r²SCAN run on MgSnPBi in I212121 (remark: doubtful: the gap is so narrow that the bands may be inverted) finished: harmonic mean of the directional hole effective masses = 0.085 m_e
r²SCAN run on Sc4S4TeSe in Imm2 (remark: doubtful) finished: harmonic mean of the directional hole effective masses = 2.872 m_e